compound, space group, case, theory, remark, result
clean surface of InGaZnO4 in the amorphous phase, -, "F atom (bonded to Zn of the surface) of intact adsorbed ClF3, adsorbate coverage of 0.86 per nm²", PBEsol ΔSCF on r2SCAN+rVV10 geometries, "not checked against measurements; one small patch, and a learned potential made the glass; partly dissociated, with a bond stretched by over 18%; at best metastable, as a reacted form is lower", ΔE_b(F 1s) relative to the Cl-bound F site in an isolated ClF3 molecule (1.71 Å from its non-H neighbor) -2.68 eV
clean (0001) surface of ruthenium, -, "F atom (bonded to W; F-W 1.88 Å) of intact adsorbed WF6, adsorbate coverage of 0.99 per nm²", PBEsol ΔSCF on r2SCAN+rVV10 geometries, not checked against measurements, ΔBE(F 1s) vs. F bonded to W in WF6(g) (adsorbate-free surface work function Φ added) -4.71 eV
bare RuAl (110) substrate, -, "F atom (bonded to B, and to Al of the surface) of intact adsorbed BF3, adsorbate coverage of 1.00 per nm²", r2SCAN ΔSCF on r2SCAN+rVV10 geometries, not checked against measurements, "ΔBE(F 1s) vs. F bonded to B in BF3(g) (adsorbate-free surface work function Φ added) -4.18 eV; initial-state part of BE(F 1s) + Φ(adsorbate-free surface) − BE(1s of B-bonded F in BF3 gas) -0.33 eV; F 1s core-level shift minus its initial-state part, both relative to F bonded to B in gas-phase BF3 and with the adsorbate-free surface work function added -3.85 eV"
β-Si3N4(0001) with 6.0 NH2 and 6.0 NH per nm², -, "F atom (bonded to B; one of 3 alike) of intact adsorbed BF3, coverage 0.67 per nm²", HSE06 ΔSCF on r2SCAN+rVV10 geometries, not checked against measurements, ΔE_B(F 1s) relative to B-bonded F in BF3 gas -5.12 eV
wurtzite GaN, P63mc, "F_N–P_N complex, charge 0, atom: F with 3 Ga at 1.91 to 2.46 Å, part of the defect", r2SCAN ΔSCF, "such values missed their lab check, which had only other elements", F 1s BE shift referenced to the fluorine-on-nitrogen defect with charge +2 -1.77 eV; F 1s initial-state CLS vs. F_N (q = +2) -2.09 eV; core-hole screening contribution to the F 1s binding-energy shift with respect to substitutional F_N with charge +2 0.32 eV
Mo(110) with one threefold-site O atom per two top-layer Mo atoms (2×1 periodicity), -, "F atom (bonded to W, and to Mo of the surface; one of 2 alike) of intact adsorbed WF6, adsorbate coverage of 0.89 per nm²", RPBE ΔSCF on r2SCAN+rVV10 geometries, not checked against measurements, ΔBE(F 1s) vs. F bonded to W in WF6(g) (adsorbate-free surface work function Φ added) -3.92 eV
"TiSi2(001) (Strukturbericht C54, clean surface)", -, "F atom (bonded to Mo) of intact adsorbed MoF6, adsorbate coverage of 0.64 per nm²", r2SCAN ΔSCF on r2SCAN+rVV10 geometries, "not checked against measurements; the thin slab distorts; the surface is metastable, as it has a lower form; partly dissociated, with a bond stretched by over 18%; at best metastable, as a reacted form is lower; a bond of the surface opens", "ΔBE(F 1s) vs. F bonded to Mo in MoF6(g) (adsorbate-free surface work function Φ added) -5.88 eV; initial-state part of BE(F 1s) + Φ(adsorbate-free surface) − BE(1s of Mo-bonded F in MoF6 gas) -3.47 eV; F 1s core-level shift minus its initial-state part, both relative to F bonded to Mo in gas-phase MoF6 and with the adsorbate-free surface work function added -2.41 eV"
bare α-Al2O3(0001), -, "F atom (bonded to Mo, and to Al of the surface; one of 2 alike) of intact adsorbed MoF6, coverage 0.73 per nm²", PBEsol ΔSCF on r2SCAN+rVV10 geometries, "not checked against measurements; partly dissociated, with a bond stretched by over 18%; at best metastable, as a reacted form is lower; a bond of the surface opens", ΔE_B(F 1s) relative to Mo-bonded F in MoF6 gas -2.14 eV